DFT results

We ran HSE06 hybrid DFT on a nanosheet of CdMnCl4 (uniaxially strained in-plane by +2%, normal to a shortest lattice vector, remaining dimensions unchanged) and found that its ionization potential is 7.81 eV.
When a nanosheet of SrSnF2I2 is calculated with GGA-PBEsol (remark: doubtful), the ionization potential is 6.21 eV.
When a sheet of HfSn3S7Se (on the lattice of TiSn3S7Se) is calculated with GGA-PBE, the ionization potential is 6.44 eV.
We ran HSE06 hybrid DFT on a sheet of InGaS2 (on the lattice of InGaSe2) (remark: doubtful) and found that its ionization potential is 6.72 eV.
When a nanosheet of germanium(II) selenide is calculated with DFT-LDA, the ionization potential is 4.59 eV.
We ran GGA-PBEsol on a nanosheet of indium(II) selenide and found that its ionization potential is 5.43 eV.
When a sheet of As2Se3 (+2.4% biaxial strain in its plane) is calculated with DFT-LDA, the ionization potential is 5.15 eV.
When a nanosheet of HgZnBr4 (cell parameters taken from CdZnBr4) is calculated with GGA-PBEsol, the ionization potential is 6.67 eV.
When a nanosheet of Hf2Pt2Se3S5 (strained +3% along both in-plane axes) is calculated with HSE06@PBE, the ionization potential is 6.39 eV.
When a nanosheet of Hf3Se5S (strained +1.6% along both in-plane axes) is calculated with GGA-PBE, the ionization potential is 5.82 eV.
When a nanosheet of GeSb2S4 is calculated with HSE06@PBE (remark: doubtful), the ionization potential is 5.21 eV.
We ran HSE06 hybrid DFT on a nanosheet of vanadium(IV) selenide (strained -1% along both in-plane axes) and found that its ionization potential is 6.17 eV.
We ran HSE06 hybrid DFT on a sheet of In2SeS (+2.4% biaxial strain in its plane) (remark: doubtful) and found that its ionization potential is 6.65 eV.
When a sheet of In2TeSe is calculated with HSE06@PBE (remark: doubtful), the ionization potential is 5.76 eV.
When a sheet of SnS2 (+2% biaxial strain in its plane) is calculated with TPSS, the ionization potential is 7.01 eV.
We ran GGA-PBEsol on a nanosheet of Pb3Ge5S3Se5 (remark: doubtful) and found that its ionization potential is 5.08 eV.
We ran DFT-LDA on a nanosheet of In4TeSe2S (remark: doubtful) and found that its ionization potential is 5.95 eV.
We ran GGA-PBEsol on a nanosheet of VReS4 and found that its ionization potential is 5.72 eV.
When a nanosheet of Ge3SnO4 is calculated with HSE06 hybrid DFT (remark: doubtful), the ionization potential is 6.06 eV.
When a nanosheet of BaPbSn2F8 (strained +1.5% along both in-plane axes) is calculated with PBE+D3(BJ), the ionization potential is 6.02 eV.
We ran PBE+D3 on a nanosheet of tin(II) oxide (strained +1.6% along both in-plane axes) and found that its ionization potential is 5.36 eV.
We ran GGA-PBEsol on a nanosheet of VReSe2S2 (in-plane uniaxial ε = +1%, ⊥ shortest lattice translation) (remark: doubtful) and found that its ionization potential is 5.41 eV.
We ran PW91 on a nanosheet of AgP2BiSe6 (remark: doubtful) and found that its ionization potential is 5.78 eV.
We ran r2SCAN meta-GGA on a nanosheet of diantimony tritelluride (strained +2% along both in-plane axes) and found that its ionization potential is 5.26 eV.